- NH<sub>3</sub>* dissociation to NH<sub>2</sub>* + H* on F/Mo(110) with 10.7 F atoms/nm², 1.12 nm² cell: harmonic transition-state theory on RPBE//rev-vdW-DF2 (remark: the layer has a lower arrangement that the search missed; the barrier may be too high, as the path starts above the reactants' lowest state; any barrier to entering the layer is left out) log10 of the reactive uptake coefficient at 300 °C, excluding site blocking by the layer -4.9
- the reaction O2* → 2 O* on Ir(111) precovered with 1.9 acac per nm², 1.61 nm² cell, acac: acetylacetonate: harmonic transition-state theory on optB88-vdW//rev-vdW-DF2 (remark: the same calculation in rev-vdW-DF2 missed its lab check on clean surfaces' barriers; the barrier may be too high, as the path starts above the reactants' lowest state; any barrier to entering the layer is left out) log10 of the reactive uptake coefficient at 300 °C, excluding site blocking by the layer 0.0
- reaction Al(Cp)* → Al* + (Cp)* on Al-terminated θ-CuAl2(001) precovered with 10.9 Al per nm², 1.46 nm² cell: harmonic transition-state theory on optB88-vdW//rev-vdW-DF2 (remark: the same calculation in rev-vdW-DF2 missed its lab check on clean surfaces' barriers) log10 of the probability of reaction per surface impingement from the gas at 300 °C 0.0
- the reaction NH3* → NH2* + H* on Ru(0001) precovered with 1.9 acac per nm², 1.59 nm² cell, acac: acetylacetonate: harmonic transition-state theory on r2SCAN+rVV10//rev-vdW-DF2 (remark: the same calculation in rev-vdW-DF2 missed its lab check on clean surfaces' barriers; the barrier may be too high, as the path starts above the reactants' lowest state; any barrier to entering the layer is left out) log10 of the reactive uptake coefficient at 300 °C, excluding site blocking by the layer -2.5
- the reaction CO2* → CO* + O* on Rh(211) precovered with 15.0 O per nm², 1.07 nm² cell: harmonic transition-state theory on rev-vdW-DF2 (remark: this method missed its lab check on clean surfaces' barriers; the barrier may be too high, as the path starts above the reactants' lowest state; the layer rearranges into a higher form than its reference, and a lower one may exist; the search may have missed a lower arrangement of the layer) log10 of the reactive uptake coefficient at 300 °C, excluding site blocking by the layer -23.3
- surface reaction Si<sub>3</sub>H<sub>8</sub>_ads → SiH<sub>3</sub>SiH<sub>2</sub>_ads + SiH<sub>3</sub>_ads on CoSi<sub>2</sub>(111), Si termination: harmonic transition-state theory on optB88-vdW//rev-vdW-DF2 (remark: the same calculation in rev-vdW-DF2 missed its lab check on barriers) log10 of the probability of reaction per surface impingement from the gas at 300 °C -7.1
- the reaction Mo(N(CH3)2)4* → Mo(N(CH3)2)3* + N(CH3)2* on Si-terminated tetragonal MoSi2(112) precovered with 6.1 Cl per nm², 1.65 nm² cell: harmonic transition-state theory on rev-vdW-DF2 (remark: this method missed its lab check on clean surfaces' barriers; the surface itself rearranges; the layer rearranges into a higher form than its reference, and a lower one may exist; the search may have missed a lower arrangement of the layer; may include a further rebuilding of the surface; any barrier to entering the layer is left out; may be too fast, as any rise to the separated fragments isn't counted) log10 of the reactive uptake coefficient at 300 °C, excluding site blocking by the layer -13.4
- the reaction Co(EtCp)2* → Co(cyclo[C(CHCH3)CHCHCHCH])(EtCp)* + H* on Al/Co-terminated CoAl(110) precovered with 1.9 CH3CH(CH2)CH3 per nm², 1.6 nm² cell: harmonic transition-state theory on rev-vdW-DF2 (remark: this method missed its lab check on clean surfaces' barriers; the program warned about an electronic state; any barrier to entering the layer is left out; may be too fast, as any rise to the separated fragments isn't counted) log10 of the reactive uptake coefficient at 300 °C, excluding site blocking by the layer 0.0
- reaction AlH3(N(CH3)3)* → AlH3* + N(CH3)3* on Al/Ni-terminated NiAl(110) precovered with 6.4 Cl per nm², 0.94 nm² cell: harmonic transition-state theory on r2SCAN+rVV10//rev-vdW-DF2 (remark: the same calculation in rev-vdW-DF2 missed its lab check on clean surfaces' barriers; the search may have missed a lower arrangement of the layer; only an estimate, as no saddle converged; may be too fast, as any rise to the separated fragments isn't counted) log10 of the reactive uptake coefficient at 300 °C, excluding site blocking by the layer 0.0
- H loss from SiH<sub>4</sub>* to form SiH<sub>3</sub>* and H* on the Si-terminated (111) facet of C54-type TiSi<sub>2</sub> already bearing 10.3 Cl adatoms per nm², 1.36 nm² cell: harmonic transition-state theory on rev-vdW-DF2 (remark: this method missed its lab check on clean surfaces' barriers; the layer has a lower arrangement that the search missed; the surface itself rearranges; counts from the reactant's rearranged layer; the top may be too high, as its layer is in a higher form than the reactant's; may include a further rebuilding of the surface) log10 of the reactive uptake coefficient at 300 °C, excluding site blocking by the layer -10.1